When SiH4 on NH2/H-terminated Si(100)-(2×1), one of each per dimer, with the NH2 groups all on one side of the dimer row (coverage 0.85 per nm², intact) is calculated with RPBE-D3//r²SCAN+rVV10 (remark: not checked against measurements), the E_ads (negative for stable adsorption) is -0.18 eV. When a polar o-phase (Pca21) ZrO2 (001) film with 6 layers of metal ions and vacuum on both sides (polar axis c, with 1 × (O replaced by N on the positive face and O replaced by F on the negative face) per 27 Å² cell) is calculated with one-shot HSE06 on r²SCAN+rVV10 orbitals and geometries (remark: not checked against measurements; the k-mesh can miss a band edge), the ionisation energy of the positively polarised face is 8.06 eV, the ionisation energy at the polarisation's negative face is 7.55 eV, the EA (positive polar face) is 3.69 eV, the P− surface electron affinity is 3.18 eV and the calculated band gap (counting any surface states) is 4.37 eV. We ran r²SCAN+rVV10//rev-vdW-DF2 on NO-covered Si-terminated NbSi2(10-12) (1.53 nm² cell) (remark: not checked against measurements; the surface itself rearranges; may be too high, as it was run without spin) and found that its coverage-averaged adsorption energy at 3.9/nm², per adsorbate, negative when stable is -2.56 eV and its coverage-averaged adsorption energy at 5.2/nm², per adsorbate, negative when stable is -2.54 eV. We ran harmonic transition-state theory on optB88-vdW//rev-vdW-DF2 on the reaction Al(acac)I* → Al(acac)* + I* on Al/Rh-terminated RhAl(110) (acac: acetylacetonate) (remark: the same calculation in rev-vdW-DF2 missed its lab check on barriers; a pose with a barely broken bond is lower; an earlier saddle may be higher) and found that its 200 °C forward rate constant, log10(k/s⁻¹) is 12.9, its 300 °C forward rate constant, log10(k/s⁻¹) is 12.9 and its 400 °C forward rate constant, log10(k/s⁻¹) is 12.8. We ran r²SCAN-D4//ωB97X-D3(BJ) on the gas-phase reaction Mo(cyclo[CH2CHCHCHCHCHCH])(CO)2 + Si(OH)2(OSiH3)2 → MoH(cyclo[CH2CHCHCHCHCHCH])(OSi(OH)(OSiH3)2)(CO)2 (second reactant: a molecular model of a geminal silanol; surface modeled: silica) (remark: not checked against measurements) and found that its enthalpy change of the reaction at 298 K is -94.6 kJ mol⁻¹. When the P self-interstitial in zinc blende GaP (charge -1) is calculated with r²SCAN, the mean Bader charge on 2 P atoms at 1.1 Å from the defect centre is -0.59 e, the mean Bader charge on 2 Ga atoms at 2.5 Å from the defect centre is 0.82 e, the mean Bader charge on 2 Ga atoms at 2.8 Å from the defect centre is 0.76 e, the mean Bader charge on 2 P atoms at 3.6 Å from the defect centre is -0.75 e, the mean Bader charge on 2 P atoms at 3.9 Å from the defect centre is -0.78 e and the mean Bader charge on 2 P atoms at 4.0 Å from the defect centre is -0.78 e. We ran r²SCAN on a Zn atom (bonded to 4 O; 2.43 Å from the defect) at interstitial H (charge -1; as a hydroxyl; nearest metals Zn at 2.2 Å, Zn at 2.4 Å, In at 2.6 Å, In at 2.6 Å and In at 2.7 Å) in indium zinc oxide (amorphous, 1 In per 1 Zn) (remark: not checked against measurements; a learned potential made the glass; metals trap two of the electrons, and in HSE06 such forms are almost never as stable as charge +1; includes a lasting rearrangement of the glass; without the cell's charged background, about 0.2 eV higher per unit of positive charge; with the core hole its sign may differ) and found that its initial-state ΔBE(Zn 1s) vs. the Zn mean in the defect-free film is -0.11 eV and its Zn 1s binding energy shift in the initial-state approximation, relative to the same atom without the defect is 0.14 eV. When a complex of an interstitial H atom and Sr replacing Hf in monoclinic HfO2 (space group P2_1/c) (charge -1, C1 symmetry, local vibrational mode: the highest of 2, mainly a stretch of O-H) is calculated with RPBE at r²SCAN's lattice, the vibrational frequency in the harmonic approximation is 3535 cm⁻¹. We ran HSE on S replacing O in InGaZnO4 (space group P2/m) (with its cations ordered, on the O site with 1 Ga + 3 In neighbours at a mean 2.15 Å, net spin 1 μB at charge +5 and 0 μB at charge +4, in a metastable form at charge +4) (remark: it has rearranged away from the named sites; one charge is never the lowest (negative U); an unsure charge correction; such barriers missed their lab check, and real ones can be far lower) and found that its Marcus barrier for electron capture in charge state +5 is 0.35 eV, its hole capture barrier E_b (classical, CCD, initial charge state q = +4) is 0.21 eV and its Marcus hole-capture barrier, q = +4 is 0.22 eV. When an O atom (bonded to 2 In and 1 Ga; 3.61 Å from the defect) at interstitial H (charge -1; as a hydroxyl; nearest metals Ga at 2.4 Å, Ga at 2.4 Å, Ga at 2.6 Å, In at 2.9 Å and In at 3.1 Å) in indium gallium oxide (amorphous, 1 In per 1 Ga) is calculated with r²SCAN (remark: not checked against measurements; a learned potential made the glass; it may ionize in a larger cell; metals trap two of the electrons, and in HSE06 such forms are almost never as stable as charge +1; includes a lasting rearrangement of the glass; without the cell's charged background, about 0.2 eV higher per unit of positive charge; with the core hole its sign may differ), the initial-state ΔBE(O 1s) vs. the O mean in the defect-free film is -0.26 eV and the O 1s binding energy shift in the initial-state approximation, relative to the same atom without the defect is 0.19 eV. When a Si atom (bonded to 4 O at 1.60 to 1.63 Å; 4.6 Å into the amorphous SiO2 from the electrode's outer plane) in a stack of TiN(001)/a-SiO2/TiN(001) (+1.7 O/nm²) is calculated with PBEsol ΔSCF on r²SCAN geometries (remark: atoms' shifts narrowly missed their lab check; one small model of the interface; the oxide's binding energies are probably too high), the Si 2p CEBE (zero at E_F, scale calibrated to one measured line) is 103.53 eV. When pseudomorphic Ti on Ir(111) is calculated with GGA-PBEsol (remark: the same calculation in r2SCAN+rVV10 missed its lab check on wetting), the film growth energy per atom for ML 1 with unstrained bulk metal as the reference (negative sign = wetting) is -0.58 eV, the ΔE_f (ML 2) per atom vs. unstrained bulk metal is 0.01 eV, the ΔE_f (ML 3) per atom vs. unstrained bulk metal is 0.17 eV, the Δγ for the first monolayer, bulk-metal reference is -1.47 J m⁻², the average energy per atom to desorb the whole first monolayer as free atoms is 6.41 eV and the ΔE_bury per atom (first ML beneath one substrate layer) is -0.94 eV. We ran binary-encounter-Bethe (BEB) theory on Hartree-Fock orbitals with an ωB97M-V threshold on gaseous Ti(MeCp)Cl3 (name: trichloro(methylcyclopentadienyl)titanium) (remark: not checked against measurements; Hartree-Fock's electronic state may differ from DFT's) and found that its total electron-impact ionization cross section Q_ion(10 eV) is 0.0762 Å², its total electron-impact ionization cross section Q_ion(12 eV) is 0.634 Å², its total electron-impact ionization cross section Q_ion(15 eV) is 2.92 Å², its total electron-impact ionization cross section Q_ion(20 eV) is 8.34 Å², its total electron-impact ionization cross section Q_ion(30 eV) is 16.2 Å² and its total electron-impact ionization cross section Q_ion(50 eV) is 22.8 Å². We ran harmonic transition-state theory on optB88-vdW//rev-vdW-DF2 on the reaction BH2N(C(CH3)(NCH(CH3)2))(CH(CH3)2)* → BHN(C(CH3)(NCH(CH3)2))(CH(CH3)2)* + H* on Co(0001) (remark: the same calculation in rev-vdW-DF2 missed its lab check on barriers) and found that its 200 °C forward rate constant, log10(k/s⁻¹) is 8.0, its 300 °C forward rate constant, log10(k/s⁻¹) is 8.8, its 400 °C forward rate constant, log10(k/s⁻¹) is 9.3, its log10 of the reverse reaction rate per site in s⁻¹ at unit coverages and 300 °C is 7.5 and its base-10 logarithm of the reactive sticking coefficient at 300 °C is 0.0. We ran RPBE//rev-vdW-DF2 on CHCHCCH* + O* -> CHCCHC* + OH* on Ir (211) (remark: not checked against measurements) and found that its surface reaction energy ΔE, each adsorbate in its own cell is 0.19 eV. We ran r²SCAN on GaAs (F-43m) with Ge on 6.25% of the As sites (1.4×10²¹ cm⁻³) (periodic array of neutral dopants, at the undoped r2SCAN lattice) (remark: not checked against measurements) and found that its calculated lattice-strain component of ΔE_g upon doping is -0.010 eV.